Calculated properties

Q: What does DD-PBE0 on HSE06 geometries give for a gallium–fluorine defect pair (Ga_In–F_i) in bixbyite In2O3 (charge 0, spin 1/2, on the In site with 6 O at a mean 2.18 Å, about C1 symmetry, nucleus: In with 1 F at 2.14 Å and 6 O at 2.15 to 2.27 Å, 2.24 Å from the atom with the most spin) (remark: the isotropic part lacks core polarization)?
A: The Fermi contact hyperfine parameter a of ¹¹⁵In is -50.1 MHz and the axial component of the ¹¹⁵In hyperfine tensor, (A∥ − a_iso)/2 is -1.08 MHz.